formula, system, method, remark, average bond length of 2-fold coordinated O at the positive polar surface [Å], mean QTAIM charge of O with 2 nearest-neighbour cations at the polarisation's positive face [e], average bond length of 3-fold coordinated O at the positive polar surface [Å], mean QTAIM charge of O with 3 nearest-neighbour cations at the polarisation's positive face [e], average bond length of 4-fold coordinated O at the positive polar surface [Å], mean QTAIM charge of O with 4 nearest-neighbour cations at the polarisation's positive face [e]
a free-standing (111) film of 5 cation layers cut from polar orthorhombic (Pca21) Hf0.5Zr0.5O2, "polar axis c, Hf and Zr in alternate planes, with 1 H2O taken up on each face and 1 × (H⁺ taken off on the positive face and H⁺ added on the negative face) per 45 Å² cell", r2SCAN+rVV10, not checked against measurements, 2.02, -1.28, 2.18, -1.33, 2.19, -1.35